formula & system & method & remark & segregation energy of the defect from the MoSi₂ lattice interior (negative = trapped at the boundary) [eV] \\
\hline
diffusion of the pair of substitutional Ta and a vacancy on Si sites along the coincidence interface of tetragonal MoSi2(110) with Ti-terminated TiN(111) & matched at 4:9 surface cells, rotated by 0.1°, TiN strained by 0.9% and 0.6% & r²SCAN & this method missed its lab check; an idealized interface; may be too low, as the bulk's cell is small & -1.38 \\
diffusion of the interstitial O along the coincidence interface of tetragonal MoSi2(110) with β-Si3N4(0001) & 3:1 lattice match, 29.9° rotation, strains of 3.1% and 2.8% in Si₃N₄ & r²SCAN & this method missed its lab check; an idealized interface; some host atoms leave their sites in the lowest form & -4.05 \\